| Compound | Symmetry | System | Functional | Remark | Result | observed |
|---|---|---|---|---|---|---|
| Ag1 As1 Ba2 | R-3m | - | DFT (PBEsol) | - | average volume per atom 37.9 Å³ per atom | - |
| S3 Se3 Sn2 Zr1 | P3m1 | at 2 GPa | DD-PBE0 | - | calculated minimum direct band gap 1.480 eV | - |
| C1 Ge4 Si5 | I-4m2 | at 6 GPa | DFT (PBEsol) | - | average DOS within approximately ±0.2 eV of the Fermi level 0.095 states/eV per atom | - |
| Cd1 Hg1 S2 | I-42d | - | HSE06 hybrid DFT | - | E_form -0.52 eV/atom | - |
| AgZnVO4 | I-4 | - | HISS | doubtful | me* 1.47 m₀ | - |
| orthorhombic KCN | Pmmn | +2.25% shear strain between [001] and [100] | HSE06+BSE | - | Eb (lowest direct exciton) 3.264 eV; photon energy of the first optically allowed exciton resonance 3.873 eV; refractive index at 589 nm including excitonic effects 1.554 | unstrained KCN (Fm-3m): refractive index 1.41 (single crystal, at 589 nm, 298 K) |
| Au1 Pt3 | Pmmm | - | DFT (PBEsol) | - | E_form 0.05 eV/atom | - |
| L12 Ni3Fe | - | -3% uniaxial strain along [110] | SevenNet-0 (machine-learned potential) | - | minimum optical phonon frequency ω_min at the Γ point (imaginary modes negative) 186.9 cm-1 | - |
| B1 Li1 S4 Si1 | I-4 | - | SevenNet-l3i5 (machine-learned potential) | - | isotropic shear modulus μ (Hill approximation) 24.84 GPa; E_Hill 62.38 GPa; c11 70.44 GPa; c12 17.07 GPa; c13 36.18 GPa; c33 66.62 GPa | - |
| In4Al4NAs7 | R3m | - | r2SCAN meta-GGA | - | average volume per atom 23.8 Å³ per atom | - |
| Ga2Te3 | I41md | +1.5% biaxial strain in the (001) plane | r2SCAN meta-GGA | - | average volume per atom 36.6 Å³ per atom | - |
| wurtzite BeTe | - | at 2 GPa | HSE06 hybrid DFT | - | calculated electronic band gap 2.83 eV | BeTe (zinc blende, F-43m) at ambient pressure: band gap 2.8 eV (300 K, indirect, optical reflection) |
| defect zinc-blende Si3P4 | - | - | MACE-MPA-0+D3(BJ) (machine-learned potential) | - | isotropic shear modulus μ (Hill approximation) 41.95 GPa; E_Hill 109.2 GPa; c11 130.4 GPa; c12 72.28 GPa; c44 53.66 GPa; isotropic Poisson ratio (VRH) 0.301 | - |
| Rb2TeS2 | Cmc21 | +2% biaxial strain in the (001) plane | B3PW91 | - | calculated minimum direct band gap 2.360 eV | - |
| InScGe2O7 | C2 | - | MACE-MPA-0+D3(BJ) (machine-learned potential) | doubtful: the cell is unstable against strain in DFT | incompressibility 138 GPa | - |
| Li7 Ni1 | Fm-3m | - | DFT (PBEsol) | - | E_form 0.10 eV/atom | - |
| Ga3 In1 Sb2 | P-3m1 | - | SevenNet-l3i5 (machine-learned potential) | - | average volume per atom 24.7 Å³ per atom | - |
| Co1 Ru2 | P-62m | - | r²SCAN+rVV10 | - | E_form 0.20 eV/atom | - |
| Cu1 Hf1 In1 Ir1 | F-43m | - | DFT-LDA | - | average volume per atom 16.0 Å³ per atom | - |
| LuCoPO | P4/nmm | - | HSE06 hybrid DFT | - | net magnetic moment μ 0.16 μB/atom | - |
| LiCuHfBr6 | R3 | +1.5% shear strain between [1-100] and [0001] | r²SCAN+D3(BJ) | without LO-TO splitting | top zone-centre optical mode 253 cm-1 | - |
| I1 Li2 O6 Y1 | R-3 | at 4 GPa | HSE06+BSE | - | Eb (lowest direct exciton) 1.598 eV; photon energy of the first optically allowed exciton resonance 4.375 eV; refractive index at 589 nm including excitonic effects 1.952 | - |
| C1 K2 O3 | P63/mcm | - | HSE06 hybrid DFT | - | calculated electronic band gap 5.99 eV | - |
| B1 Hg2 Li1 Se4 | I-4 | +3% biaxial strain in the (001) plane | PET-MAD-S 1.6 (machine-learned potential) | - | average volume per atom 23.7 Å³ per atom | - |
| Mo1 N2 Nb1 Ti2 | P4mm | - | AM05 | doubtful: it includes the strain energy of another functional's geometry | energy of mixing ΔE_mix (reference states: TiMoN and TiNbN, both in space group P4/nmm) 47.44 meV per atom | - |
| CaGa3 | Pm-3m | - | MACE-MPA-0 (machine-learned potential) | - | incompressibility 40 GPa | - |
| Al4 Ca1 Ga3 | P4/mmm | - | DFT (PBEsol) | - | average DOS within approximately ±0.2 eV of the Fermi level 0.309 states/eV per atom; isotropic shear modulus μ (Hill approximation) 25.53 GPa; E_Hill 67.55 GPa; c11 88.31 GPa; c12 36.10 GPa; c13 59.12 GPa | - |
| Cd2 Mg1 S2 Te1 | P3m1 | - | DFT (PBEsol) | - | minimum optical phonon frequency ω_min at the Γ point (imaginary modes negative) 31.68 cm-1 | - |
| Mo1 Ta4 | I4/m | - | EAM (force field) | - | isotropic shear modulus μ (Hill approximation) 76.43 GPa; E_Hill 203.9 GPa; c11 307.5 GPa; c12 146.1 GPa; c13 166.2 GPa; c33 270.4 GPa | - |
| Br1 Cl5 Cs2 Ge2 | Cm | - | DFT (PBEsol) | - | me* 0.85 m₀ | - |
| O1 Sr1 | P63/mmc | - | r2SCAN meta-GGA | - | a 3.555 Å; lattice parameter c 6.219 Å; crystallographic density Dx 5.056 g/cm3; average nearest-neighbor distance ⟨dNN⟩ 2.575 Å; average distance between Sr and its 6 nearest neighbours 2.575 Å | O1 Sr1 (Fm-3m): density 5.04 g/cm³ |
| CuAu-ordered CuInS2 | - | - | r2SCAN meta-GGA | - | hole effective mass mh* harmonically averaged over directions 0.235 m₀ | CuInS2 (roquesite, I-42d): hole mass 1.3 m_e (Hall effect) |